Computed values

monoclinic WGePbO6 in P2, under 0.5 GPa
functional: HSE06@PBE
computed Eg: 4.84 eV

rock-salt lithium iodide, under 4 GPa
functional: PBE
computed Eg: 4.36 eV
measured: LiI (rock salt, Fm-3m) at ambient pressure: band gap 6.1 eV (mostly low-temperature values)